| Formula | Case | Functional | Remark | Result |
|---|---|---|---|---|
| gaseous Al(iBu)Cl2 | name: dichloro(isobutyl)aluminium | G0W0@ωB97X-D3(BJ)//ωB97X-D3(BJ) | not checked against measurements | negative of the energy of occupied level 2 relative to vacuum, counted from the highest, degenerate levels grouped 11.7 eV; negative of the energy of occupied level 3 relative to vacuum, counted from the highest, degenerate levels grouped 12.0 eV; negative of the energy of occupied level 4 relative to vacuum, counted from the highest, degenerate levels grouped 12.1 eV; negative of the energy of occupied level 5 relative to vacuum, counted from the highest, degenerate levels grouped 12.3 eV; negative of the energy of occupied level 6 relative to vacuum, counted from the highest, degenerate levels grouped 12.5 eV; negative of the energy of occupied level 7 relative to vacuum, counted from the highest, degenerate levels grouped 13.1 eV |
| gaseous PbF2 | name: lead difluoride | G0W0@ωB97X-D3(BJ)//ωB97X-D3(BJ) | not checked against measurements | negative of the energy of occupied level 2 relative to vacuum, counted from the highest, degenerate levels grouped 13.0 eV; negative of the energy of occupied level 3 relative to vacuum, counted from the highest, degenerate levels grouped 13.5 eV; negative of the energy of occupied level 4 relative to vacuum, counted from the highest, degenerate levels grouped 13.9 eV; negative of the energy of occupied level 5 relative to vacuum, counted from the highest, degenerate levels grouped 17.5 eV; negative of the energy of occupied level 6 relative to vacuum, counted from the highest, degenerate levels grouped 34.1 eV |